Simulation summary

## Hf3NbCN2 (space group Imm2)
DFT (r2SCAN) results
a: 4.445 Å
b lattice parameter: 4.559 Å
c-axis lattice parameter: 9.121 Å
crystallographic density D_x: 12.01 g/cc
mean NN distance: 2.205 Å
shortest interatomic distance: 2.147 Å